DFT results

crystal	space group	system	theory	remark	maximum zone-center phonon frequency (no LO-TO splitting) [cm^-1]
Na4AgCl5	R-3m	-	DFT-HSE06	without LO-TO splitting	245
ZrTi2Ni3Si3	P3m1	using the ZrTi2Pt3Si3 cell parameters	DFT-HSE06	without LO-TO splitting	281